Calculated properties

surface step CH₃CH(C)NCHCNCCH₂* + O* → CH₃CH(C)NCHCNCCH* + OH* on the (111) face of nickel; rev-vdW-DF2 (remark: not checked against measurements); ΔE_rxn (species adsorbed separately): 0.10 eV
elementary step CH₃NCH₂* + * → CH₃NCH* + H* on Co(0001); rev-vdW-DF2 (remark: not checked against measurements); ΔE_rxn (species adsorbed separately): -0.39 eV
elementary step SiCl₃* + * → SiCl₂* + Cl* on Rh(211); RPBE//rev-vdW-DF2 (remark: not checked against measurements); ΔE_rxn (species adsorbed separately): -1.24 eV
hydroxylated monoclinic ZrO₂(-111) with 4.5 bridging OH/nm², reaction O-H* + O-Zr(NEtMe)3* → (O)2Zr(NEtMe)2* + HNEtMe (later ligand exchange; following O-H* + Zr(NEtMe)4 → O-Zr(NEtMe)3* + HNEtMe; the grafted Zr is bonded to two O of the surface), lateral cell area of 1.33 nm²; rev-vdW-DF2//r2SCAN+rVV10 (remark: not checked against measurements; other bonds change too); ΔE_rxn (separated products): 1.20 eV; product desorption energy: 0.75 eV
H₂_ad → 2 H_ad on Mo(321) with a preadsorbed C layer of 7.2 atoms nm⁻², lateral cell area: 1.11 nm²; rev-vdW-DF2 (remark: not checked against measurements; the surface itself rearranges); ΔE_rxn (species adsorbed separately): -0.74 eV
elementary step HCN* → CN* + H* on the Al-terminated (110) surface of γ-TiAl; r2SCAN+rVV10//rev-vdW-DF2 (remark: not checked against measurements; the slab's lower magnetic state isn't used); ΔE_rxn (species adsorbed separately): 0.10 eV
CHCCHCHC(a) → CCHCHC(a) + CH(a) at the Si-terminated NbSi₂(10-12) surface; rev-vdW-DF2 (remark: not checked against measurements); ΔE_rxn (species adsorbed separately): -0.37 eV
amorphous HfO₂ with 6.7 OH per 100 Å² of surface, reaction OH* + tBuCOOH → O2CtBu* + H2O (tBuCOOH = pivalic acid), slab cell with a surface area of 1.19 nm²; rev-vdW-DF2//r2SCAN+rVV10 (remark: not checked against measurements; one patch of a glass that a learned potential made; other bonds change too); ΔEr for forming the adsorbed products from the non-interacting reactants: -1.49 eV; reaction energy to the fully separated products, referenced to the separated reactants: -0.42 eV; by-product desorption energy: 1.06 eV
loss of one H atom from adsorbed AlH(CH₂CHCH₂) to the Al/Ir-terminated IrAl(110) surface, leaving Al(CH₂CHCH₂)* and H*; RPBE//rev-vdW-DF2 (remark: this method puts whole depositions too far uphill); ΔE_rxn (species adsorbed separately): -0.16 eV
elementary step C₂H₅* + * → C₂H₄* + H* on W(110); RPBE//rev-vdW-DF2 (remark: not checked against measurements); ΔE_rxn (species adsorbed separately): -0.55 eV
Si(100)-(2×1) surface with every surface dimer terminated by one I per atom, etch step (*Si)2(*SiI)SiI + I(g) → (*Si)2SiI2 + *SiI• (I• breaking the Si-Si dimer bond), A = 1.18 nm² per surface cell; RPBE//r2SCAN+rVV10 (remark: not checked against measurements; a ligand bridges two atoms, which the equation doesn't show; includes the strain of a crowded layer; its electronic state is in doubt; without the halogen atom's spin-orbit coupling); product energy with respect to the separated reactants: 1.90 eV
cyclo[CH₂CH₂CH₂CHCH]* to cyclo[CH₂CH₂CHCHCH]* + H* over Si-terminated C54-TiSi₂(111); optB88-vdW//rev-vdW-DF2 (remark: not checked against measurements); ΔE_rxn (species adsorbed separately): 0.37 eV
amorphous SiO₂ with 4.1 OH per 100 Å² of surface, reaction OH* + triazole → C2H2N3* + H2O (triazole = 1,2,4-triazole), slab cell with a surface area of 1.45 nm²; optB88-vdW//r2SCAN+rVV10 (remark: not checked against measurements; one patch of a glass that a learned potential made; the slab has a lower form); ΔEr for forming the adsorbed products from the non-interacting reactants: -0.34 eV; reaction energy to the fully separated products, referenced to the separated reactants: 0.40 eV; energy of the separated products relative to the separated reactants, with surface annealing: 0.18 eV; by-product desorption energy: 0.74 eV
reaction TaCp(CO)4* → Ta(cyclo[CCHCHCHCH])(CO)4* + H* on Al-terminated Al3Ta(110); RPBE//rev-vdW-DF2 (remark: this method puts whole depositions too far uphill); ΔE_rxn (species adsorbed separately): -0.20 eV
H₂_ads + F_ads -> HF_ads + H_ads on Mo₃Si(110) (Si-terminated); optB88-vdW//rev-vdW-DF2 (remark: not checked against measurements); ΔE_rxn (species adsorbed separately): 1.33 eV
elementary step CH₃C(CH)CHC(CH₂)CH₃* + * → CH₃C(C)CHC(CH₂)CH₃* + H* on Ru(0001); optB88-vdW//rev-vdW-DF2 (remark: not checked against measurements); ΔE_rxn (species adsorbed separately): -0.40 eV
H₂O* + O* → 2 OH* on the Al/Sc-terminated Al₃Sc(111) surface; rev-vdW-DF2 (remark: not checked against measurements); ΔE_rxn (species adsorbed separately): -0.07 eV
AlN(10-10) (clean surface), etch step COF2(g) → COF (on 1 Al and 1 N) + F (on 1 Al) (COF2 breaking its C-F bond), 0.93 nm² slab model; rev-vdW-DF2//r2SCAN+rVV10 (remark: not checked against measurements); energy of reaction (infinitely separated reactants to product): -4.84 eV
amorphous HfAl2O5, reaction Hf-O + H2O → Hf-OH + H-O of one molecule with one Hf-O bond, mean over 3 typical bonds; r2SCAN+rVV10 (remark: this method missed its lab check on reaction energies; a learned potential made the glass; the search is unsure in glasses with a metal; many such bonds gave no path; at some sites the attacked bond doesn't fully break); ΔE_rxn (vs. free molecule + empty glass, negative = favourable): 0.01 eV
reaction NiCp2* + H* → Ni(Cp)* + CpH* on Ni/Si-terminated NiSi(111); r2SCAN+rVV10//rev-vdW-DF2 (remark: this method puts whole depositions too far uphill); ΔE_rxn (species adsorbed separately): -2.48 eV
Al(CH₃CH(CH₂)CH₃)2Br(ad) → Al(CH₃CH(CH₂)CH₃)2(ad) + Br(ad) on Al₃Ti(110) (Al-terminated); r2SCAN+rVV10//rev-vdW-DF2 (remark: this method puts whole depositions too far uphill); ΔE_rxn (species adsorbed separately): -0.01 eV
the reaction H2O* + O* → 2 OH* on Al-terminated θ-CuAl2(001); r2SCAN+rVV10//rev-vdW-DF2 (remark: not checked against measurements); ΔE_rxn (species adsorbed separately): -0.57 eV
Al₃O₃N in the amorphous state, reaction Al-N + H2O → Al-OH + H-N of one molecule with one Al-N bond, Al–N 1.78 Å, one bond taken as typical, target Al linked to 2 O and 2 N, outgoing N linked to 4 Al at 94°/110°/116° to the bond; PBE0-D3(BJ) on r2SCAN+rVV10 geometries (remark: the same calculation in r2SCAN+rVV10 missed its lab check on reaction energies; a learned potential made the glass; other bonds change too; the search is unsure in glasses with a metal; the attacked bond doesn't fully break); ΔE_rxn (vs. free molecule + empty glass, negative = favourable): 0.63 eV
elementary step CN_ads → C_ads + N_ads at the Si-terminated TaSi₂(10-12) surface; RPBE//rev-vdW-DF2 (remark: not checked against measurements; the surface itself rearranges); ΔE_rxn (species adsorbed separately): -0.41 eV